Computed values

Formula; System; Theory; Shortest bond from adsorbate Rh to surface Rh [Å]; Shortest bond from adsorbate C to surface Rh [Å]; Shortest bond from adsorbate O to surface Rh [Å]; Longest C-C bond length within the adsorbate [Å]; Rh-O bond length within the adsorbate [Å]; Longest C-O bond length within the adsorbate [Å]
Rh(acac)(CO)2* on the Rh(100) surface; acac: acetylacetonate; rev-vdW-DF2; 2.69; 1.95; 2.07; 1.51; 2.21; 1.36